First-principles data

According to PBE, Cl3CsTi (P63/mmc, no. 194) (-0.5% (0001) biaxial strain) has a DOS near E_F (about ±0.2 eV) of 0.521 states/eV per atom, a spin polarization near E_F of 87.27 %, an E(ε) − E(0) of 0.303 meV/atom and a direction-averaged in-plane stress σ_ip (positive for tension) of -0.143 GPa. According to HSEsol, Hg3SeTe2 (Imm2, no. 44) has a calculated E_gap of 0.00 eV.